With r2SCAN+U, we obtain for Mg2Mn(PO4)2 (#14) (300 K) a frequency below which heat is carried in 100 nm grains (50%) of 80 cm-1 and a frequency below which heat is carried in 100 nm grains (90%) of 205 cm-1.
With r2SCAN meta-GGA, we obtain for AgSiBO4 (#82) (300 K) a median free path (heat carriers) of 8.0 nm, a median speed (heat carriers) of 3.2 km/s and a median lifetime (heat carriers) of 4.7 ps.
Calculations on MgAl2S4 (Fd-3m) with r2SCAN meta-GGA (remark: without LO-TO splitting) yield a highest zone-center phonon frequency of 423 cm-1.
With r2SCAN+rVV10, we obtain for Pd(NO3)2 (P21/c) a vibrational free energy (50 K) of 106 meV/atom, a vibrational free energy (100 K) of 104 meV/atom, a vibrational free energy (200 K) of 95 meV/atom, a vibrational free energy (298 K) of 80 meV/atom, a vibrational free energy (600 K) of 5 meV/atom and a vibrational free energy (1000 K) of -143 meV/atom.
With r2SCAN meta-GGA, we obtain for ScCo2Si2 (#139) a phonon-limited resistivity at 300 K of 14.0 μΩ cm.
With r2SCAN meta-GGA, we obtain for YMoN3 (P21/m) (at 600 K) a cubic forces at classical thermal displacements percent of harmonic of 19, a four phonon percent of heat carrying phonons scattering of 7 and a tunnelling percent of conductivity of 5.
Calculations on VO (vanadium monoxide) (#59) with r2SCAN+U yield a net magnetic moment of 0.00 μB/atom.
Calculations on ZnNiP4O12 (#15) with r2SCAN+U yield an isochoric specific heat at 298 K of 0.646 J/(g K).
With r2SCAN meta-GGA, we obtain for AgCuCr4Se8 (#216) a rms displacement along one axis at 298 K (Ag) of 0.109 Å, a rms displacement along one axis at 298 K (Cu) of 0.106 Å, a rms displacement along one axis at 298 K (Cr) of 0.093 Å and a rms displacement along one axis at 298 K (Se) of 0.093 Å.
Calculations on ThGeSe (#139) with PBEsol+SOC yield an electron phonon coupling lambda of 0.47, a three lowest branches share of lambda of 42 %, a superconducting temperature of 0.55 K, a superconducting temperature anisotropic of 1.5 K, a superconducting temperature by McMillan's formula of 0.63 K and a superconducting temperature by Allen and Dynes formula of 0.64 K.
Calculations on Gd3MnAlS7 (#173) (600 K) with r2SCAN meta-GGA yield a frequency below which heat is carried (50%) of 35 cm-1 and a frequency below which heat is carried (90%) of 76 cm-1.
Calculations on electrons in the conduction band of coesite (silica) with r2SCAN+SOC yield a Seebeck coefficient at 300 K (doping 1e+18 per cm³) of -398 μV/K, a Seebeck coefficient at 300 K (doping 1e+19 per cm³) of -208 μV/K and a Seebeck coefficient at 300 K (doping 1e+20 per cm³) of -66 μV/K.
With r2SCAN meta-GGA, we obtain for post-perovskite calcium ruthenium trioxide a nearest neighbours (Ru–O) of 1.95 Å and a nearest neighbours (Ca–O) of 2.35 Å.
With r2SCAN and r2SCAN+rVV10, we obtain for Zn3InAlSe6 (R3) a static dielectric constant of 9.4.
With r2SCAN meta-GGA, we obtain for chalcopyrite cadmium silicon phosphide a strongest infrared line of 478 cm-1, a strongest infrared line's intensity of 722 km/mol, a total infrared intensity of 1592 km/mol and a highest polar longitudinal frequency of 503 cm-1.
Calculations on TlLuSe2 (R-3m) (at 600 K) with r2SCAN+rVV10 yield a lattice thermal conductivity (a) of 0.79 W/(m K), a lattice thermal conductivity (b) of 0.79 W/(m K) and a lattice thermal conductivity (c) of 0.58 W/(m K).